Simulation summary

r2SCAN gives an In atom (bonded to 6 O; 3.73 Å from the defect) at an O vacancy with one H 2.2 Å away (charge -1; as H on metal; the missing O was bonded to 2 In and 1 Zn; the metals nearest to the vacant site are In at 1.6 Å, In at 1.8 Å, Zn at 2.3 Å, In at 3.2 Å and In at 3.3 Å) in amorphous In-Zn-O with In:Zn = 1:1 (remark: such values missed their lab check, which had only other elements; a learned potential made the glass; the structure isn't a minimum in HSE06; it may ionize in a larger cell; metals trap two of the electrons, and in HSE06 such forms are almost never as stable as charge +1) a C_Q(¹¹⁵In) of 237 MHz and an electric field gradient asymmetry parameter of 0.53.
r2SCAN molecular dynamics predicts that the recoil ejection of Al2Cl5 from the surface of hydroxylated α-Al2O3(0001), with 15.3 bridging OH per nm², then modified (OH replaced by Cl: 15.3 per nm²) (single-trajectory MD, 3.395 eV recoil of the whole Al2Cl5 group along the outward surface normal, 2 Al-Cl bonds to the surface, Al 1.71 Å below the highest atom, 1.37 nm² cell, 0 K, departing fragment including ligands taken along by the kicked atoms and excluding any that broke off) has a fragment magnetic moment from atomic-sphere integration, t = 32.04 fs of 0.00 μB, a fragment magnetic moment from atomic-sphere integration, t = 65.04 fs of 0.00 μB, a fragment magnetic moment from atomic-sphere integration, t = 98.04 fs of 0.00 μB, a fragment magnetic moment from atomic-sphere integration, t = 137.04 fs of 0.00 μB, a fragment magnetic moment from atomic-sphere integration, t = 176.04 fs of 0.00 μB and a fragment magnetic moment from atomic-sphere integration, t = 218.04 fs of 0.00 μB.
TASK predicts that substitutional N on an O site with added H near the amorphous HfO2/amorphous In3GaZn2O8 interface (z = 2.6 Å into amorphous In3GaZn2O8, with z = 0 at interface 1) (remark: one site in one model; one charge is only metastable; the glass itself may hold the carrier; the passivant doesn't stay bonded at the defect; the same calculation in HSE06 missed its lab check) has a (+1/0) charge transition level above the a-In3GaZn2O8 VBM of -0.56 eV.
LDA gives an α-In2Se3-type monolayer of Ga2SSe2 (Se-Ga-S-Ga-Se from the bottom) (uniform polarization reversal at fixed lattice) (remark: not checked against measurements) a polarization switching barrier of 88.50 meV per 5-atom cell.